Computed values

Q: What does Boltzmann equation in r2SCAN, with Ba's mass set to 207.2 give for Al4Ba3O9 (P-1, triclinic) (temperature: 300, mass of: Ba, mass: 207.2)?
A: The mean lattice thermal conductivity at 300 K by the Boltzmann equation in r2SCAN, with one element's mass changed is 2.50 W/(m K), the lattice thermal conductivity in its best direction at 300 K by the Boltzmann equation in r2SCAN, with one element's mass changed is 2.84 W/(m K), the lattice thermal conductivity in its worst direction at 300 K by the Boltzmann equation in r2SCAN, with one element's mass changed is 2.15 W/(m K), the ratio of the best direction's lattice thermal conductivity to the worst's at 300 K by the Boltzmann equation in r2SCAN, with one element's mass changed is 1.32, the mean lattice thermal conductivity with one isotope of each element at 300 K by the Boltzmann equation in r2SCAN, with one element's mass changed is 2.50 W/(m K) and the mean width of the phonons, as a share of their frequency, at 300 K by the Boltzmann equation in r2SCAN, with one element's mass changed is 1.98 %.

Task: estimate the Boltzmann equation in r2SCAN, with Zn's mass set to 200 result for spinel Sc2ZnO4 (temperature: 300, mass of: Zn, mass: 200.0).
Answer: mean lattice thermal conductivity at 300 K by the Boltzmann equation in r2SCAN, with one element's mass changed 11.85 W/(m K), lattice thermal conductivity in its best direction at 300 K by the Boltzmann equation in r2SCAN, with one element's mass changed 11.85 W/(m K), lattice thermal conductivity in its worst direction at 300 K by the Boltzmann equation in r2SCAN, with one element's mass changed 11.85 W/(m K), ratio of the best direction's lattice thermal conductivity to the worst's at 300 K by the Boltzmann equation in r2SCAN, with one element's mass changed 1.00, mean lattice thermal conductivity with one isotope of each element at 300 K by the Boltzmann equation in r2SCAN, with one element's mass changed 12.03 W/(m K) and mean width of the phonons, as a share of their frequency, at 300 K by the Boltzmann equation in r2SCAN, with one element's mass changed 1.70 %

Task: estimate the Boltzmann equation in r2SCAN, with Si's mass set to 47.9 result for ordered Ge0.75Si0.25O2 (Cmmm, orthorhombic) (temperature: 300, mass of: Si, mass: 47.9).
Answer: mean lattice thermal conductivity at 300 K by the Boltzmann equation in r2SCAN, with one element's mass changed 41.82 W/(m K), lattice thermal conductivity in its best direction at 300 K by the Boltzmann equation in r2SCAN, with one element's mass changed 52.22 W/(m K), lattice thermal conductivity in its worst direction at 300 K by the Boltzmann equation in r2SCAN, with one element's mass changed 34.60 W/(m K), ratio of the best direction's lattice thermal conductivity to the worst's at 300 K by the Boltzmann equation in r2SCAN, with one element's mass changed 1.51, mean lattice thermal conductivity with one isotope of each element at 300 K by the Boltzmann equation in r2SCAN, with one element's mass changed 43.75 W/(m K) and mean width of the phonons, as a share of their frequency, at 300 K by the Boltzmann equation in r2SCAN, with one element's mass changed 0.80 %

Task: estimate the Boltzmann equation in r2SCAN, with As's mass set to 31 result for zircon-type YAsO4 (temperature: 300, mass of: As, mass: 31.0).
Answer: mean lattice thermal conductivity at 300 K by the Boltzmann equation in r2SCAN, with one element's mass changed 13.31 W/(m K), lattice thermal conductivity in its best direction at 300 K by the Boltzmann equation in r2SCAN, with one element's mass changed 16.29 W/(m K), lattice thermal conductivity in its worst direction at 300 K by the Boltzmann equation in r2SCAN, with one element's mass changed 11.83 W/(m K), ratio of the best direction's lattice thermal conductivity to the worst's at 300 K by the Boltzmann equation in r2SCAN, with one element's mass changed 1.38, mean lattice thermal conductivity with one isotope of each element at 300 K by the Boltzmann equation in r2SCAN, with one element's mass changed 13.33 W/(m K) and mean width of the phonons, as a share of their frequency, at 300 K by the Boltzmann equation in r2SCAN, with one element's mass changed 1.38 %

Task: estimate the Boltzmann equation in r2SCAN, with Dy's mass set to 88.9 result for YDyO2S (P3m1, trigonal) (temperature: 300, mass of: Dy, mass: 88.9).
Answer: mean lattice thermal conductivity at 300 K by the Boltzmann equation in r2SCAN, with one element's mass changed 16.33 W/(m K), lattice thermal conductivity in its best direction at 300 K by the Boltzmann equation in r2SCAN, with one element's mass changed 18.00 W/(m K), lattice thermal conductivity in its worst direction at 300 K by the Boltzmann equation in r2SCAN, with one element's mass changed 12.98 W/(m K), ratio of the best direction's lattice thermal conductivity to the worst's at 300 K by the Boltzmann equation in r2SCAN, with one element's mass changed 1.39, mean lattice thermal conductivity with one isotope of each element at 300 K by the Boltzmann equation in r2SCAN, with one element's mass changed 16.42 W/(m K) and mean width of the phonons, as a share of their frequency, at 300 K by the Boltzmann equation in r2SCAN, with one element's mass changed 1.10 %

Task: estimate the Boltzmann equation in r2SCAN, with Si's mass set to 20 result for Be4GeSiSe4 (R3m) (temperature: 300, mass of: Si, mass: 20.0).
Answer: mean lattice thermal conductivity at 300 K by the Boltzmann equation in r2SCAN, with one element's mass changed 53.60 W/(m K), lattice thermal conductivity in its best direction at 300 K by the Boltzmann equation in r2SCAN, with one element's mass changed 58.53 W/(m K), lattice thermal conductivity in its worst direction at 300 K by the Boltzmann equation in r2SCAN, with one element's mass changed 43.75 W/(m K), ratio of the best direction's lattice thermal conductivity to the worst's at 300 K by the Boltzmann equation in r2SCAN, with one element's mass changed 1.34, mean lattice thermal conductivity with one isotope of each element at 300 K by the Boltzmann equation in r2SCAN, with one element's mass changed 81.66 W/(m K) and mean width of the phonons, as a share of their frequency, at 300 K by the Boltzmann equation in r2SCAN, with one element's mass changed 0.32 %

Task: estimate the Boltzmann equation in r2SCAN+rVV10, with Hg's mass set to 89.2 result for In2HgTe4 (P-42m, tetragonal) (temperature: 300, mass of: Hg, mass: 89.2).
Answer: mean lattice thermal conductivity at 300 K by the Boltzmann equation in r2SCAN, with one element's mass changed 2.26 W/(m K), lattice thermal conductivity in its best direction at 300 K by the Boltzmann equation in r2SCAN, with one element's mass changed 2.49 W/(m K), lattice thermal conductivity in its worst direction at 300 K by the Boltzmann equation in r2SCAN, with one element's mass changed 1.81 W/(m K), ratio of the best direction's lattice thermal conductivity to the worst's at 300 K by the Boltzmann equation in r2SCAN, with one element's mass changed 1.37, mean lattice thermal conductivity with one isotope of each element at 300 K by the Boltzmann equation in r2SCAN, with one element's mass changed 2.28 W/(m K) and mean width of the phonons, as a share of their frequency, at 300 K by the Boltzmann equation in r2SCAN, with one element's mass changed 1.87 %

Task: estimate the Boltzmann equation in r2SCAN+rVV10, with Hg's mass set to 65.4 result for ordered Hg0.5Zn0.5Te (I-42d, tetragonal) (temperature: 300, mass of: Hg, mass: 65.4).
Answer: mean lattice thermal conductivity at 300 K by the Boltzmann equation in r2SCAN, with one element's mass changed 2.11 W/(m K), lattice thermal conductivity in its best direction at 300 K by the Boltzmann equation in r2SCAN, with one element's mass changed 2.17 W/(m K), lattice thermal conductivity in its worst direction at 300 K by the Boltzmann equation in r2SCAN, with one element's mass changed 1.99 W/(m K), ratio of the best direction's lattice thermal conductivity to the worst's at 300 K by the Boltzmann equation in r2SCAN, with one element's mass changed 1.09, mean lattice thermal conductivity with one isotope of each element at 300 K by the Boltzmann equation in r2SCAN, with one element's mass changed 2.13 W/(m K) and mean width of the phonons, as a share of their frequency, at 300 K by the Boltzmann equation in r2SCAN, with one element's mass changed 2.94 %

Q: What does Boltzmann equation in r2SCAN+rVV10, with Hg's mass set to 112.4 give for HgCdS2 (P-4m2) (temperature: 300, mass of: Hg, mass: 112.4)?
A: The mean lattice thermal conductivity at 300 K by the Boltzmann equation in r2SCAN, with one element's mass changed is 1.18 W/(m K), the lattice thermal conductivity in its best direction at 300 K by the Boltzmann equation in r2SCAN, with one element's mass changed is 1.24 W/(m K), the lattice thermal conductivity in its worst direction at 300 K by the Boltzmann equation in r2SCAN, with one element's mass changed is 1.05 W/(m K), the ratio of the best direction's lattice thermal conductivity to the worst's at 300 K by the Boltzmann equation in r2SCAN, with one element's mass changed is 1.18, the mean lattice thermal conductivity with one isotope of each element at 300 K by the Boltzmann equation in r2SCAN, with one element's mass changed is 1.18 W/(m K) and the mean width of the phonons, as a share of their frequency, at 300 K by the Boltzmann equation in r2SCAN, with one element's mass changed is 5.90 %.

Task: estimate the Boltzmann equation in r2SCAN+rVV10, with Y's mass set to 167 result for Y2PrSr2As4Br (R-3m, rhombohedral) (temperature: 300, mass of: Y, mass: 167.0).
Answer: mean lattice thermal conductivity at 300 K by the Boltzmann equation in r2SCAN, with one element's mass changed 4.02 W/(m K), lattice thermal conductivity in its best direction at 300 K by the Boltzmann equation in r2SCAN, with one element's mass changed 5.05 W/(m K), lattice thermal conductivity in its worst direction at 300 K by the Boltzmann equation in r2SCAN, with one element's mass changed 1.97 W/(m K), ratio of the best direction's lattice thermal conductivity to the worst's at 300 K by the Boltzmann equation in r2SCAN, with one element's mass changed 2.56, mean lattice thermal conductivity with one isotope of each element at 300 K by the Boltzmann equation in r2SCAN, with one element's mass changed 4.05 W/(m K) and mean width of the phonons, as a share of their frequency, at 300 K by the Boltzmann equation in r2SCAN, with one element's mass changed 0.86 %

Q: What does Boltzmann equation in r2SCAN+rVV10, with Zn's mass set to 24.3 give for ordered Mg0.5Zn0.5S (P-4m2, tetragonal) (temperature: 300, mass of: Zn, mass: 24.3)?
A: The mean lattice thermal conductivity at 300 K by the Boltzmann equation in r2SCAN, with one element's mass changed is 33.99 W/(m K), the lattice thermal conductivity in its best direction at 300 K by the Boltzmann equation in r2SCAN, with one element's mass changed is 35.38 W/(m K), the lattice thermal conductivity in its worst direction at 300 K by the Boltzmann equation in r2SCAN, with one element's mass changed is 31.21 W/(m K), the ratio of the best direction's lattice thermal conductivity to the worst's at 300 K by the Boltzmann equation in r2SCAN, with one element's mass changed is 1.13, the mean lattice thermal conductivity with one isotope of each element at 300 K by the Boltzmann equation in r2SCAN, with one element's mass changed is 35.71 W/(m K) and the mean width of the phonons, as a share of their frequency, at 300 K by the Boltzmann equation in r2SCAN, with one element's mass changed is 0.68 %.

Task: estimate the Boltzmann equation in r2SCAN, with Ga's mass set to 204 result for ZrAuGa (F-43m) (temperature: 300, mass of: Ga, mass: 204.0).
Answer: mean lattice thermal conductivity at 300 K by the Boltzmann equation in r2SCAN, with one element's mass changed 15.48 W/(m K), lattice thermal conductivity in its best direction at 300 K by the Boltzmann equation in r2SCAN, with one element's mass changed 15.48 W/(m K), lattice thermal conductivity in its worst direction at 300 K by the Boltzmann equation in r2SCAN, with one element's mass changed 15.48 W/(m K), ratio of the best direction's lattice thermal conductivity to the worst's at 300 K by the Boltzmann equation in r2SCAN, with one element's mass changed 1.00, mean lattice thermal conductivity with one isotope of each element at 300 K by the Boltzmann equation in r2SCAN, with one element's mass changed 16.03 W/(m K) and mean width of the phonons, as a share of their frequency, at 300 K by the Boltzmann equation in r2SCAN, with one element's mass changed 0.49 %